Computed values

When the monoanion [Ba(C3H2O4)(OH)(H2O)5]⁻ in water solution (distorted capped trigonal prismatic, singlet, ligand bound by 1 carboxyl O; ligand, in any protonation state: malonate) is calculated with ωB97M-V/SMD//B3LYP-D4 with no outer waters, the WBI(Ba–O_carboxyl) is 0.05, the Wiberg bond order of the Ba–hydroxide bond is 0.07 and the Wiberg bond index between barium and the aqua ligand is 0.04.